Calculated properties

Q: What does PBEsol+D3 give for disodium diselenide (NaSe) (P-62m, hexagonal)?
A: The average DOS within approximately ±0.4 eV of the Fermi level is 0.383 states/eV per atom.

Q: What does r2SCAN+D3(BJ) give for Re<sub>3</sub>S<sub>4</sub>SeTe (Cm, monoclinic)?
A: The average DOS within approximately ±0.4 eV of the Fermi level is 0.371 states/eV per atom.

Q: What does HISS give for TiCu (Pmmm, orthorhombic) (on the lattice of TiIr)?
A: The average DOS within approximately ±0.4 eV of the Fermi level is 0.462 states/eV per atom, the electron spin polarization in an energy window around E<sub>F</sub> is -8.57 % and the maximum site-projected spin moment is 1.025 Bohr magnetons.

Q: What does HSE give for Mg<sub>3</sub>Y<sub>6</sub>Cu<sub>2</sub>Ni (Cmmm, orthorhombic) (-1% biaxial strain in the (010) plane)?
A: The average DOS within approximately ±0.4 eV of the Fermi level is 0.561 states/eV per atom.

Q: What does LDA (VWN) give for VCr (Pm-3m, cubic)?
A: The average DOS within approximately ±0.4 eV of the Fermi level is 1.042 states/eV per atom.

Task: estimate the GGA-PBEsol result for TiAg<sub>3</sub> (P6<sub>3</sub>/mmc, hexagonal).
Answer: average DOS within approximately ±0.4 eV of the Fermi level 0.997 states/eV per atom, electron spin polarization in an energy window around E<sub>F</sub> 17.87 %, VRH shear modulus G 37.06 GPa, Young's modulus E in the Hill approximation 100.9 GPa, C<sub>11</sub> 162.5 GPa and C<sub>12</sub> 114.6 GPa

Q: What does r2SCAN-L give for Ti3RuZn2 (P4/mmm)?
A: The average DOS within approximately ±0.4 eV of the Fermi level is 0.599 states/eV per atom.

Task: estimate the WC result for SrCu<sub>2</sub>Si<sub>2</sub> (Fmmm, orthorhombic).
Answer: average DOS within approximately ±0.4 eV of the Fermi level 0.337 states/eV per atom

Task: estimate the rSCAN result for L10 MnPd.
Answer: average DOS within approximately ±0.4 eV of the Fermi level 0.331 states/eV per atom and maximum site-projected spin moment 4.123 Bohr magnetons
When MnPd (CuAuI type, P4/mmm) is measured, the ordered moment is 4.4 μB (for Mn, 298 K, neutron diffraction).

Task: estimate the BEEF-vdW result for Sc<sub>9</sub>Hf<sub>2</sub>Zr (Immm, orthorhombic).
Answer: average DOS within approximately ±0.4 eV of the Fermi level 1.571 states/eV per atom and ΔH<sub>mix</sub> relative to Sc<sub>3</sub>Zr (I4/mmm) and Sc<sub>3</sub>Hf (I4/mmm) 0.179 meV/atom

Q: What does r²SCAN give for TaRh (P4/mmm, tetragonal)?
A: The average DOS within approximately ±0.4 eV of the Fermi level is 0.745 states/eV per atom.

Task: estimate the BLYP result for TaMo<sub>4</sub> (P-1, triclinic).
Answer: average DOS within approximately ±0.4 eV of the Fermi level 0.544 states/eV per atom